Compound & Symmetry & System & Method & Remark & Formation enthalpy [eV atom⁻¹] & lab value \\
\hline
trigonal Cd$_{2}$ZnS$_{3}$ & P3m1, no. 156 & - & PBE+D3(BJ) & doubtful: it includes the strain energy of another functional's geometry & -0.72 & - \\
hexagonal MoWS$_{2}$Se$_{2}$ & P$\bar{6}$m2, no. 187 & (1+1) SL & PBE+D3(BJ) & - & -0.77 & - \\
orthorhombic BaCaZrNbO$_{6}$ & Amm2, no. 38 & (2+2) SL & GGA-PBEsol & - & -3.14 & - \\
Cd3ZnS2TeSe & Pm & 2 + 2 superlattice & GGA-PBE & - & -0.58 & - \\
tetragonal GeSi$_{2}$ & I4$_{1}$/amd, no. 141 & - & rSCAN & - & 0.02 & - \\
tetragonal Ni$_{2}$GeAl & P4/mmm, no. 123 & - & GGA-PBE & - & -0.37 & - \\
zirconium carbosulfide MAX phase & P6$_{3}$/mmc, no. 194 & - & LDA & - & -1.59 & - \\
tetragonal Ba$_{2}$TaSnO$_{6}$ & P4/mmm, no. 123 & (2+2) SL & GGA-PBEsol & - & -2.65 & - \\
BiInSeTe$_{2}$ & - & two-dimensional structure & LDA & doubtful: it includes the strain energy of another functional's geometry & -0.24 & - \\
rhombohedral CoNiSi$_{4}$ & R$\bar{3}$m, no. 166 & - & r²SCAN & - & -0.43 & - \\
tetragonal Cu$_{2}$AgIn & P4/mmm, no. 123 & - & PET-MAD-S 1.6 (machine-learned potential) & - & 0.04 & - \\
monoclinic AgIn & C2/m, no. 12 & - & r²SCAN & - & 0.01 & - \\
InAlPSb & P3m1 & - & GGA-PBE & - & -0.22 & - \\
MgSn2I3Br3 & P31m & 1 + 1 superlattice & SCAN & doubtful: it includes the strain energy of another functional's geometry & -0.97 & - \\
trigonal Be$_{2}$YNbSi$_{2}$ & P$\bar{3}$m1, no. 164 & - & r²SCAN & - & -0.59 & - \\
monoclinic GaAlSbAs & Cm, no. 8 & (4+4) SL & GGA-PBE & doubtful: it includes the strain energy of another functional's geometry & -0.27 & - \\
trigonal HgSiN$_{2}$ & P3m1, no. 156 & - & r²SCAN & doubtful: it includes the strain energy of another functional's geometry & 0.20 & - \\
Sb$_{2}$Se$_{2}$Te & - & two-dimensional structure & r2SCAN+D3(BJ) & - & -0.14 & - \\
orthorhombic CuGaSeS & I2$_{1}$2$_{1}$2$_{1}$, no. 24 & (3+3) SL & PET-OMAD-S (machine-learned potential) & - & -0.53 & - \\
tetragonal RbLiSe & P4/nmm, no. 129 & - & GGA-PBEsol & - & -1.20 & - \\
trigonal CdHgZn$_{2}$Te$_{4}$ & P3m1, no. 156 & (2+2) SL & GGA-PBE & doubtful: it includes the strain energy of another functional's geometry & -0.36 & - \\
monoclinic SnPbSTe & Pm, no. 6 & (1+1) SL & GGA-PBEsol & doubtful: it includes the strain energy of another functional's geometry & -0.33 & - \\
orthorhombic Cs$_{4}$LiAgBi$_{2}$ & Amm2, no. 38 & (2+2) SL & PBE+D3 & doubtful: it includes the strain energy of another functional's geometry & -0.38 & - \\
SnGeS2 & Cmc21 & - & GGA-PBEsol & - & -0.35 & - \\
ZrSnSe2S2 & Cm & 1 + 1 superlattice & PBE+D3(BJ) & - & -0.91 & - \\
α-tungsten trioxide & P4/nmm, no. 129 & - & GGA-PBEsol & - & -2.18 & WO3 (yellow, P21/c): formation enthalpy -200.8 kcal/mol, or -2.177 eV/atom (298 K) \\
trigonal Cu$_{2}$AlInO$_{4}$ & P3m1, no. 156 & (2+2) SL & MACE-MPA-0 (machine-learned potential) & - & -1.38 & - \\
Y2HfTiC8 & Pmmm & 2 + 2 superlattice & GGA-PBE & doubtful: it includes the strain energy of another functional's geometry & 0.18 & - \\
tetragonal Be$_{2}$Fe$_{2}$CoNiSi$_{2}$ & P$\bar{4}$m2, no. 115 & (2+2) SL & GGA-PBEsol & - & -0.60 & - \\
CsSnBrCl$_{2}$ perovskite & P4/mmm, no. 123 & - & PW91+SOC & doubtful: it includes the strain energy of another functional's geometry & -1.43 & - \\
AuCu3-type ThSn3 & Pm-3m & - & SCAN & doubtful: it includes the strain energy of another functional's geometry & -0.48 & - \\
orthorhombic CoPtPdNi & Pmmm, no. 47 & - & MACE-MPA-0 (machine-learned potential) & - & -0.01 & - \\